Crystal  Symmetry  Functional  Result
intermetallic Sr2AgZn2  C2/m, #12  r2SCAN meta-GGA  field gradient Vzz (Ag) 8.20 ×10²¹ V/m²; field gradient's asymmetry (Ag) 0.04
La3AuGeSe7  P63, #173  r²SCAN+rVV10  field gradient Vzz (La) -6.66 ×10²¹ V/m²; field gradient's asymmetry (La) 0.84; quadrupole coupling size (La) 33.1 MHz; highest NQR line (La) 6.57 MHz; field gradient Vzz (Ge) -1.85 ×10²¹ V/m²; field gradient's asymmetry (Ge) 0.00